| compound | case | method | remark | interatomic separation r(Cr-P) for the 3 P atoms closest to Cr [Å] | Cr–P stretching force constant for the 3 nearest P neighbors [eV/Å²] | 4th shortest Cr–P interatomic distance [Å] | spring constant along the line from chromium to the 4th closest phosphorus atom [eV/Å²] |
|---|---|---|---|---|---|---|---|
| ZB indium(III) phosphide | chromium at the indium position, uncharged, 3 unpaired e⁻ | DFT (r2SCAN) | rough, as its electronic state depends on the k-points | 2.39 | 5.7 | 2.41 | 5.1 |